Simulation summary

| Formula | Case | Method | Remark | Result |
|---|---|---|---|---|
| interstitial Cs in p-OSG (SiCOH), CH3/Si = 2/3 | net charge +1, mean of the cells | DFT (r2SCAN) | the glass is a bond-switching model; a saddle is unconfirmed | Bader charge of Cs (at the transition state of migration) 0.94 e; net spin moment (at the transition state of migration) 0.0 μB; distance from Cs to its nearest atom (at the transition state of migration) 2.91 Å; strain energy of the glass (at the transition state of migration) 0.40 eV |
| single Cs atom on free-standing monolayer 1H-WSe<sub>2</sub> with a V_WSe3 vacancy complex (one W and three neighbouring Se, cut from the upper face) | deposited from above, final relaxed position | r²SCAN+rVV10 | - | Bader charge of Cs 0.86 e; Hirshfeld moment of Cs 0.01 μB; net spin moment 1 μB; shortest Cs-Se distance 3.60 Å; shortest Cs-W distance 4.09 Å |